| compound | space group | case | method | remark | result |
|---|---|---|---|---|---|
| Al(CH3)F* → Al(CH3)* + F* on Rh(100) | - | - | rev-vdW-DF2 | this method puts whole depositions too far uphill | reaction energy E_rxn, non-interacting separate adsorbates 0.79 eV |
| bare Ge(100) slab with p(2×2) dimer buckling | - | N atom (bonded to 2 C and Hf, and to Ge of the surface; one of 2 alike) of intact adsorbed HfCp(NMe2)3, surface concentration Γ = 0.78 nm⁻² | PBEsol ΔSCF on r2SCAN+rVV10 geometries | its lab check passed, but had no case like this; partly dissociated, with a bond stretched by over 18% | N 1s core-level binding energy (CLBE, from the surface's pre-adsorption vacuum level, aligned to one measured peak) 403.88 eV |
| a-In–Ga–Zn–O with cation ratio In:Ga:Zn = 3:2:1 | - | O atom (bonded to 4 In; 3.04 Å from the defect) at an O vacancy (charge 0; the missing O was bonded to 2 In and 1 Ga; nearest metals In at 1.5 Å, In at 1.8 Å, Ga at 2.2 Å, In at 3.6 Å and Ga at 3.7 Å) | LAK on r2SCAN geometries | such values missed their lab check; a learned potential made the glass; the structure isn't a minimum in HSE06; the sign means little, as η is near 1 | nuclear quadrupole coupling constant C_Q of ¹⁷O -1.84 MHz |
| bare (111)-oriented aluminum surface | - | ordered monolayer of the phosphonic acid C4H11O3P (R-PO(OH)2 → RPO3* + H2, R = butyl), surface density 4.15 molecules per nm², 2 in each cell | BEEF-vdW on rev-vdW-DF2 geometries | not checked against measurements | work function of the unfunctionalized surface 4.27 eV |
| rutile tin dioxide | - | Sb–N complex (SbSn–NO), charge +1, spin 1/2, about Cs symmetry, nucleus: O with 1 Sb at 2.00 Å and 2 Sn at 2.12 Å, 2.85 Å from the atom with the most spin, mean of 2 alike | DD-PBE0 on HSE06 geometries | - | ¹⁷O isotropic hyperfine coupling constant -3.07 MHz; ¹⁷O anisotropic hfi parameter (A∥ − a)/2 -3.37 MHz; electric quadrupole interaction constant eQV_zz/h of O-17 6.89 MHz; Voronoi spin population of the atom 0.017 electrons |
| Ru(0001)-(2×2) with 0.25 ML of O in hcp sites | - | F atom (in C4F5; bonded to C, and to Ru of the surface) of reacted hexafluorobutadiene (split into F (on Ru) and C4F5 (on O and Ru)), surface concentration Γ = 0.99 nm⁻² | r2SCAN ΔSCF on r2SCAN+rVV10 geometries | not checked against measurements; other products may be lower | ΔEB(F 1s) + Φ(adsorbate-free surface), relative to gaseous C4F6 F bonded to C at 1.31 Å -4.19 eV; initial-state part of the F 1s shift (relative to F bonded to C in gaseous C4F6, F-C 1.31 Å, after adding the adsorbate-free surface's work function) -0.84 eV; final-state (screening) part of the F 1s shift (relative to F bonded to C in gaseous C4F6, F-C 1.31 Å, after adding the adsorbate-free surface's work function) -3.35 eV |
| Al(Me-amd)(CH3) adsorbed on Al/Cu-terminated η2-CuAl(001) (axes b < c < a) | - | Me-amd: N,N'-dimethylacetamidinate | rev-vdW-DF2 | - | net Bader charge of the adsorbate -0.98 e; adsorption-induced work function shift Δφ for a surface area of 1.23 nm² per adsorbate -0.44 eV; highest-frequency harmonic mode of the adsorbate 3008 cm^-1 |
| intermediate species in the vapor-phase oxidative addition Pt(CH3)2 + PH3 → PtH(CH3)2(PH2) | - | total spin 0, having both the existing and the new bonds | ωB97X-D3(BJ) | - | scissile P–H bond distance 1.51 Å; Mayer bond order (MBO) of the P–H bond cleaved during the reaction 0.72; separation of the platinum and phosphorus atoms between which the reaction forms a bond 2.27 Å; Mayer bond order of the Pt–P bond formed in the reaction 0.84; separation of the platinum and hydrogen atoms between which the reaction forms a bond 1.91 Å; Mayer bond order of the Pt–H bond formed in the reaction 0.22 |
| hydrogen interstitial defect in a-Sn-Zn-O, Sn/Zn = 1/2 | - | 154-atom model no. 3, EF = E_CBM, chemical potential from ½H2 | HISS | a learned potential made the glass; not checked against measurements | min. E_f over sites (charge state +1) -0.78 eV; lowest formation energy over sites at charge -1, considering only hydride configurations at -1 0.08 eV |
| wurtzite aluminum nitride | P63mc | Au-for-Al substitution (AuAl), charge +1, spin 3/2, about C3v symmetry, nucleus: N with 3 Al at 1.89 to 1.90 Å and 1 Au at 2.12 Å, 2.12 Å from the atom with the most spin | hybrid DFT (HSE06) | - | ¹⁴N A-tensor eigenvalue of smallest magnitude 0.17 MHz; intermediate-magnitude principal value of the ¹⁴N hyperfine tensor 0.17 MHz; ¹⁴N HFC tensor principal value of greatest magnitude 17.3 MHz; core polarisation term of the ¹⁴N isotropic HFCC -7.08 MHz |
| Si2Cl6(ads) → 2 SiCl3(ads) on TaSi2(10-12) (Si-terminated) with a preadsorbed Si coverage of 11.8 nm⁻² | - | surface cell area 1.53 nm² | RPBE//rev-vdW-DF2 | - | transition-state energy referenced to the vapor-phase reactant 2.86 eV; change in apparent activation energy relative to the clean surface, both measured from the gas phase 1.19 eV |
| alpha-Al2O3 | R-3c | C on O's site, net spin 0 μB at charge +6 and 1 μB at charge +5, in a metastable form at charge +5 | hybrid DFT (HSE06) | it has rearranged away from the named sites; one charge is never the lowest (negative U); the same atoms are lower as another defect; an unsure charge correction; such barriers missed their lab check, and real ones can be far lower | Marcus electron-capture barrier, q = +6 1.85 eV; classical activation energy for hole capture at charge +5, from the CC diagram 0.11 eV; Marcus barrier for hole capture in charge state +5 0.08 eV |
| clean C54 TiSi2(001) surface | - | surface Ti atom (bonded to 8 Si, and to Cl of the adsorbate; 0.1 Å above the adsorbate-free surface's top heavy atom) beside reacted SiH3Cl (split into SiH3 (on Si and Ti) and Cl (on Ti)), surface concentration Γ = 0.64 nm⁻² | r2SCAN on r2SCAN+rVV10 geometries | the thin slab distorts; the surface is metastable, as it has a lower form; other products may be lower | ground-state q_Bader(Ti) 1.37 e; net Bader charge of the core-ionized titanium atom, core-hole charge included 0.97 e |
| nickel disilicide | Fm-3m | additional atom of cobalt, on a Ni site, having kicked out the Ni atom | DFT (r2SCAN) | not checked against measurements; a lower pair with a displaced host atom isn't counted; the real crystal may never be dilute in its defects | formation energy relative to the most stable Co site in the extreme Ni-rich limit, where a native defect has zero formation energy 2.00 eV; formation energy relative to the most stable Co site in the extreme Si-rich limit, where a native defect has zero formation energy 3.50 eV; relative formation energy of Co (most stable site = 0) at chemical potentials midway between the two limits 2.75 eV |
| substrate-free Hf0.5Zr0.5O2 film 6 cation layers thick, cut parallel to the (-111) plane of the monoclinic P21/c crystal | - | Hf and Zr in alternate planes, with 2 H2O taken up on each face, doped with 2 Gd for Hf and 1 O vacancy per 44 Å² cell, dopants in the outermost cation layer at the face with the higher vacuum level before doping | r2SCAN on r2SCAN+rVV10 geometries | not checked against measurements; sensitive to the arrangement of H | vacuum-level shift on doping at the face where the level was initially higher minus that at the face where it was initially lower -1.52 eV |
| gaseous HfCl3(NiPr2) | - | name: trichloro(diisopropylamido)hafnium | G0W0@ωB97X-D3(BJ)//ωB97X-D3(BJ) | not checked against measurements | binding energy of the occupied level numbered 19 from the HOMO, degenerate sets counted once 20.4 eV; binding energy of the occupied level numbered 20 from the HOMO, degenerate sets counted once 22.8 eV; binding energy of the occupied level numbered 21 from the HOMO, degenerate sets counted once 23.5 eV; binding energy of the occupied level numbered 22 from the HOMO, degenerate sets counted once 24.3 eV; binding energy of the occupied level numbered 23 from the HOMO, degenerate sets counted once 25.4 eV; binding energy of the occupied level numbered 24 from the HOMO, degenerate sets counted once 28.0 eV |
| o-hafnium oxide | Pca21 | Sc–C complex (ScHf–CO), lowest formation energy configuration for each q | DFT (r2SCAN) | not checked against measurements | lowest principal elastic dipole moment at charge +3 and EF = Ev (positive sign: defect expands the lattice) 3.9 eV; intermediate principal double-force moment of the defect (elastic dipole, positive = expansive), charge +3, Fermi level at the top of the valence band 12.5 eV; largest principal elastic dipole component, q = +3, Fermi level referenced to and set at the VBM (positive sign for lattice dilation) 17.4 eV |
| h-BN-like AlN with 6.25% Si and 2.08% compensating vacancies on the cation sublattice, constrained to be planar | - | εxx = εyy = -1% referred to the wurtzite phase's (0001) plane, one SQS realization, Al44Si3N48 | r2SCAN+rVV10 | not checked against measurements | energy referenced to the wurtzite film 480.6 meV per formula unit |
| hydroxylated α-cristobalite SiO2(101) with 4.9 single silanols per nm² | - | reaction O-Fe(iPr-amd)* + H2 → O-FeH* + HiPr-amd (co-reactant's ligand exchange; following O-H* + Fe(iPr-amd)2 → O-Fe(iPr-amd)* + HiPr-amd; the grafted Fe is bonded to one O and one OH of the surface; iPr-amd = N,N'-diisopropylacetamidinato), 1.63 nm² surface cell | RPBE//r2SCAN+rVV10 | not checked against measurements | E_ads before reaction (negative = bound) 0.04 eV; overall reaction energy, from separated reactants to separated products 0.42 eV; energy of reaction from isolated reactants to adsorbed products, before any product desorbs -0.15 eV; desorption energy E_des (gaseous product) 0.57 eV |
| organosilicate glass (SiCOH) with one methyl group to each Si (modelled as Si22C22O33H66) | - | reaction Si-CH3 + HBr → Si-Br + CH4 of one molecule with one Si-CH3 bond, at one 1.84 Å bond picked for a low transition state, with the attacked Si bonded to 3 O and 1 C, and the leaving C to 3 H and 1 Si at angles of 111°, 111° and 112° to the bond | PBE0-D3(BJ) on r2SCAN+rVV10 geometries | the same calculation in r2SCAN+rVV10 missed its lab check on reaction energies; the glass is a bond-switching model | reaction energy (relative to the gas-phase molecule and pristine glass, by-product in the gas phase, negative if exothermic) -0.95 eV |
| interstitial hydrogen close to the interface of a-Al2O3 on 1L MoS2 | - | 0.3 Å deep on the ML MoS2 side of interface 2, +1 charge state bonded to 1 O, -1 charge state bonded to 1 S | HSE06+D3(BJ) | one site in one model; its depth differs with its charge | M_tot (spin) for charge state +1 0.00 μB; minimum bond length at the H atom (H–O bond), charge state +1 0.958 Å; IAO-based partial atomic charge on H at total charge +1 0.42 e |
| Ga_As near the Al2O3/cation-terminated In0.5Ga0.5As(001) interface | - | IF 1, upper cation-terminated (001) In0.5Ga0.5As face against Al2O3, depth 2.6 Å in In0.5Ga0.5As, NN: 2 Ga, 2 In | hybrid DFT (HSE06) | one site in one model; one charge is only metastable; includes a wider rearrangement of the stack; not converged with the cell's size; this method missed its lab check | thermodynamic transition level ε(0/-2) relative to the valence band maximum of amorphous Al2O3 3.47 eV; CTL (0/-2) depth below the a-Al2O3 CBM 1.97 eV |
| cubic gallium phosphide | - | O–O complex (OP–OP), charge +2, atom: O with 3 Ga at 1.98 to 2.03 Å, part of the defect | HSE06 ΔSCF on r2SCAN geometries | such values missed their lab check; one k-point can split like atoms by about 0.3 eV | O 1s core-level shift with respect to O_P in the +1 charge state 0.26 eV |
| subsurface interstitial F under the N-terminated ε-TaN(10-11) surface | - | the most weakly bound atom of an adsorbed layer of 4.8 F atoms/nm² (4 per cell), with the others left on the surface, most stable site up to 2.15 Å deep | rev-vdW-DF2 | this method missed its lab check on pure metals; metastable, as a structure with a displaced host atom lies lower | E_rel with respect to F_ads 3.79 eV |